First-principles data

With r2SCAN+U, we obtain for Zn₂VO₄ (space group C2/m) an effective density of states for holes at T = 300 K of 2.1e+20 cm⁻³, a ΔE to next VB (same spin) of 0.97 eV and an absolute VBM↑–VBM↓ separation of 0.79 eV.

With r2SCAN meta-GGA, we obtain for RbYbO2 (space group R-3m) an effective density of states for holes at T = 300 K of 1.7e+20 cm⁻³, a ΔE to next VB (same spin) of 0.00 eV and an absolute VBM↑–VBM↓ separation of 0.48 eV.

With r2SCAN+U, we obtain for FeF₄ (space group P2₁2₁2₁) an effective density of states for holes at T = 300 K of 2.8e+19 cm⁻³, a ΔE to next VB (same spin) of 0.39 eV and an absolute VBM↑–VBM↓ separation of 0.36 eV.

Calculations on Rb₃VOF₅ (space group I4mm) with r2SCAN+U yield an effective density of states for holes at T = 300 K of 1.7e+21 cm⁻³, a ΔE to next VB (same spin) of 2.33 eV and an absolute VBM↑–VBM↓ separation of 2.49 eV.